{"compound": "clean Cu(111)", "system": "reaction [C2H3O2]* + HfCl4 → Cl* + [C2H3O2]HfCl3* at a full inhibitor layer of acetic acid (bound by AcOH → C2H3O2* + ½ H2; 6.7 per nm²), 1.48 nm² surface unit cell", "method": "r2SCAN+rVV10", "Bader charge of the reacting Cu atom at the transition state [e]": 0.17, "Bader charge of the reacting O atom at the transition state [e]": -1.24, "Bader charge of the reacting Hf atom at the transition state [e]": 2.52, "Bader charge of the reacting Cl atom at the transition state [e]": -0.65}